Within r²SCAN ΔSCF on r²SCAN+rVV10 geometries, a surface O atom (bonded to Si, and to In of the adsorbate; 0.4 Å below the adsorbate-free surface's top heavy atom; one of 2 alike) beside the adsorbed product of the step O-H* + O-InMe2* → (O)2InMe* + CH4 (earlier: InMe3 binds at O-H and loses Me as CH4) on amorphous SiO2 with 4.1 OH per nm² (coverage 0.69 per nm²) (remark: its lab check passed, but had no case like this; one small patch, and a learned potential made the glass; the surface is metastable, as it has a lower form; the product may have lower forms) is found to have a core-level O 1s binding energy (from the vacuum level of the adsorbate-free surface, calibrated to one measured line) of 536.69 eV, a core-level O 1s binding-energy shift (relative to the substrate's own line) of -1.51 eV, an initial-state part of the O 1s shift (relative to the substrate's own line) of -1.01 eV and a final-state (screening) part of the O 1s shift (relative to the substrate's own line) of -0.50 eV.
An O atom (in a molecule with no bond to the surface; bonded to H and C; accepting 2 H bonds from O, donating an H bond to O) of intact adsorbed iPrOH on surface-hydroxylated (0001) α-Al2O3 (areal density of bridging OH = 15.3 nm⁻²) (adsorbate coverage of 0.73 per nm²) was studied in PBEsol ΔSCF on r²SCAN+rVV10 geometries, where its core-level O 1s binding energy (from the vacuum level of the adsorbate-free surface, calibrated to one measured line) equals 536.59 eV and its core-level O 1s binding-energy shift (relative to the substrate's own line) equals 2.25 eV.
A surface O atom (bonded to H and Ga, and to W of the adsorbate; donating an H bond to O; 1.4 Å below the adsorbate-free surface's top heavy atom) beside the adsorbed product of the step O-H* + WF6 → O-WF5* + HF on amorphous InGaZnO4 with 6.9 OH groups/nm² (adsorbate coverage of 0.86 per nm²) was studied in HSE06 ΔSCF on r²SCAN+rVV10 geometries (remark: its lab check passed, but had no case like this; one small patch, and a learned potential made the glass; the surface is metastable, as it has a lower form; the product may have lower forms), where its core-level O 1s binding energy (from the vacuum level of the adsorbate-free surface, calibrated to one measured line) equals 537.24 eV and its core-level O 1s binding-energy shift (relative to the substrate's own line) equals 2.71 eV.
Within PBEsol ΔSCF on r²SCAN+rVV10 geometries, an O atom (bonded to C, and to Ti of the surface; O-C 1.23 Å, O-surface Ti 2.13 Å) of intact adsorbed tricarbonyl(1,3-cyclohexadiene)ruthenium on bare TiN(100) (coverage 0.86 per nm²) (remark: its lab check passed, but had no case like this) is found to have a core-level O 1s binding energy (from the Fermi level, calibrated to one measured line) of 531.99 eV.
Within r²SCAN ΔSCF on r²SCAN+rVV10 geometries, an O atom (bonded to C and Si, and to Hf of the surface) of intact adsorbed SiMe3(OEt) on amorphous HfO2 with 6.7 OH groups/nm² (adsorbate coverage of 0.84 per nm²) (remark: its lab check passed, but had no case like this; one small patch, and a learned potential made the glass) is found to have a core-level O 1s binding energy (from the vacuum level of the adsorbate-free surface, calibrated to one measured line) of 537.10 eV, a core-level O 1s binding-energy shift (relative to the substrate's own line) of 2.76 eV, an initial-state part of the O 1s shift (relative to the substrate's own line) of 1.75 eV and a final-state (screening) part of the O 1s shift (relative to the substrate's own line) of 1.01 eV.
A surface O atom (bonded to Ir, and to Ta of the adsorbate; 0.7 Å above the adsorbate-free surface's top heavy atom) beside intact adsorbed TaCl5 on O-covered Ir(111) (0.25 ML, fcc sites, 2×2) (adsorbate coverage of 0.98 per nm²) was studied in r²SCAN ΔSCF on r²SCAN+rVV10 geometries (remark: its lab check passed, but had no case like this; at best metastable, as a reacted form is lower; a bond of the surface opens), where its core-level O 1s binding energy (from the Fermi level, calibrated to one measured line) equals 529.75 eV.
An O atom (in OH; bonded to H, and to 2 Ru of the surface) of the adsorbed product of the step H2O → OH* + H* (H2O dissociates at a bond to H) on (2×2)-O/Ru(0001) (0.25 ML, hcp hollow) (adsorbate coverage of 0.99 per nm²) was studied in PBEsol ΔSCF on r²SCAN+rVV10 geometries (remark: the product may have lower forms), where its core-level O 1s binding energy (from the Fermi level, calibrated to one measured line) equals 530.98 eV.
Within HSE06 ΔSCF on r²SCAN+rVV10 geometries, an O atom (bonded to C; one of 4 alike) of intact adsorbed Cr(CO)6 on clean Si(100)-p(2×2) with buckled dimers (adsorbate coverage of 0.85 per nm²) (remark: its lab check passed, but had no case like this; less sure, as electrons probably drifted into a level that the hole pulls down) is found to have a core-level O 1s binding energy (from the vacuum level of the adsorbate-free surface, calibrated to one measured line) of 538.65 eV.
An O atom (in C2F3O2; bonded to C) of reacted CF3COOH (split into C2F3O2 (on Si) and H (on N)) on a-Si3N4 with 4.3 NH2/nm² and 4.3 NH/nm² (adsorbate coverage of 0.86 per nm²) was studied in HSE06 ΔSCF on r²SCAN+rVV10 geometries (remark: its lab check passed, but had no case like this; one small patch, and a learned potential made the glass; the surface is metastable, as it has a lower form; other products may be lower; less sure, as electrons probably drifted into a level that the hole pulls down), where its core-level O 1s binding energy (from the vacuum level of the adsorbate-free surface, calibrated to one measured line) equals 537.11 eV.